| Formula | Case | Functional | Remark | Average bond length around Be [Å] | Shortest Be nearest-neighbor distance [Å] | Maximum Be–ligand bond length [Å] | Be off-center displacement [Å] | M$_{tot}$ per dopant [μ_B] | Average first-shell distance around the replaced atom in the undoped lattice [Å] |
|---|---|---|---|---|---|---|---|---|---|
| 4H-SiC (P63mc) with Be on 1.56% of the Si sites (7.6×10²⁰ cm⁻³) | periodic array of neutral dopants, site beside 4 C (hexagonal), at the undoped r2SCAN lattice, site symmetry 3m | r²SCAN | not checked against measurements; another form is close in energy, and other methods may prefer it | 1.915 | 1.807 | 1.951 | 0.08 | 1.09 | 1.888 |